Compound  System  Theory  Remark  Ligand uptake energy (negative = exothermic) [eV]
adatom on Ru(0001)  reaction RuCl2(CO)2* + CO(g) → RuCl2(CO)3* at the added Ru atom (originally bonded to 3 Ru), 1.57 nm² cell  rev-vdW-DF2//r²SCAN+rVV10  not checked against measurements; a ligand lies nearer to the terrace than to the adatom; a state may be metastable; its electronic state is in doubt  -1.35